With PET-OMat-S (machine-learned potential), we obtain for Ag4Li3Zn (space group Im-3m, #229) a VRH shear modulus G of 15.62 GPa, a Young's modulus E in the Hill approximation of 42.78 GPa, a maximum zone-centre vibrational frequency of the computational cell of 343.5 cm⁻¹, a mixing energy relative to AgZn and AgLi in the Pm-3m structure of -36.72 meV per atom and an isotropic Poisson ratio (VRH) of 0.370. With EAM (force field), we obtain for TaWMo3 (space group Cm, #8) a VRH shear modulus G of 117.0 GPa, a Young's modulus E in the Hill approximation of 305.7 GPa, an isotropic Poisson ratio (VRH) of 0.306, a longitudinal wave speed c_L in a polycrystal of 5.580 km/s, a polycrystalline shear wave velocity of 2.947 km/s and a θ_D from elastic constants of 388.6 K. With MACE-MPA-0 (machine-learned potential), we obtain for ordered In0.75Al0.125Ga0.125P (space group Pm, #6) a VRH shear modulus G of 30.80 GPa, a Young's modulus E in the Hill approximation of 80.76 GPa, a maximum zone-centre vibrational frequency of the computational cell of 397.8 cm⁻¹, a mixing energy relative to In3AlP4 and In3GaP4 in the R3m structure of 0.651 meV per atom, an isotropic Poisson ratio (VRH) of 0.311 and a hardness (Vickers, empirical estimate) of 4.651 GPa. Calculations on zincblende hafnium carbide with PBEsol yield a VRH shear modulus G of 20.83 GPa, a Young's modulus E in the Hill approximation of 59.99 GPa, an elastic tensor component C11 of 171.4 GPa, an elastic tensor component C12 of 164.2 GPa and an elastic tensor component C44 of 53.33 GPa. Measurements on HfC (Fm-3m) find a shear modulus of 193 GPa (300 K) and a Young's modulus of 410 GPa (ceramic). With revPBE, we obtain for K4AgAuAs2 (space group C2/m, #12) a VRH shear modulus G of 9.58 GPa, a Young's modulus E in the Hill approximation of 24.66 GPa, an isotropic Poisson ratio (VRH) of 0.288, a longitudinal wave speed c_L in a polycrystal of 2.844 km/s, a polycrystalline shear wave velocity of 1.553 km/s and a θ_D from elastic constants of 162.5 K. With PET-OMat-S (machine-learned potential), we obtain for Fe2Co3Ni3 (space group Pmmm, #47) a VRH shear modulus G of 88.02 GPa and a Young's modulus E in the Hill approximation of 227.2 GPa. With PET-OMAD-S (machine-learned potential), we obtain for Sr3Ca4La (space group Im-3m, #229) a VRH shear modulus G of 13.00 GPa, a Young's modulus E in the Hill approximation of 30.81 GPa, a maximum zone-centre vibrational frequency of the computational cell of 146.7 cm⁻¹ and a mixing energy relative to SrCa and CaLa in the Pm-3m structure of 39.73 meV per atom. Calculations on ordered PbSe0.5S0.5 (space group P4/mmm, #123) with r2SCAN yield a VRH shear modulus G of 31.08 GPa, a Young's modulus E in the Hill approximation of 78.77 GPa, an isotropic Poisson ratio (VRH) of 0.267, a longitudinal wave speed c_L in a polycrystal of 3.538 km/s, a polycrystalline shear wave velocity of 1.995 km/s and a θ_D from elastic constants of 217.8 K.